Calculated properties

With r²SCAN, we obtain for MgNi2Si (space group P63/mmc) a Ni 3d projected DOS at the Fermi level (states/eV per Ni atom) of 0.54 and a Si 3p projected DOS at the Fermi level (states/eV per Si atom) of 0.50.
Calculations on Ca3Pd2Ga4 (space group C2/m) with r²SCAN yield a Ca 3d projected DOS at the Fermi level (states/eV per Ca atom) of 0.34, a Pd 4d projected DOS at the Fermi level (states/eV per Pd atom) of 0.21, a Ga 4s projected DOS at the Fermi level (states/eV per Ga atom) of 0.045 and a Ga 4p projected DOS at the Fermi level (states/eV per Ga atom) of 0.57.
With r²SCAN, we obtain for EuSi2 (space group P6/mmm, hexagonal) a Eu 5d projected DOS at the Fermi level (states/eV per Eu atom) of 0.35, a Eu 4f projected DOS at the Fermi level (states/eV per Eu atom) of 0.39 and a Si 3p projected DOS at the Fermi level (states/eV per Si atom) of 0.19.
Calculations on CuRhLa2As2O2 (space group P-4m2, tetragonal) with r²SCAN yield an O 2p projected DOS at the Fermi level (states/eV per O atom) of 0.038.